Calculated properties

According to r2SCAN+U, Fe8TiO14 in R3, no. 146 has an elastic modulus (E) of 228 GPa.
At the r2SCAN meta-GGA level, langasite-type Ca3Ga3TaSi2O14 shows an optical permittivity ε_opt of 3.27, a min ω_opt(Γ) of 47 1/cm and a highest phonon frequency at Γ with the non-analytical term correction of 1038 1/cm.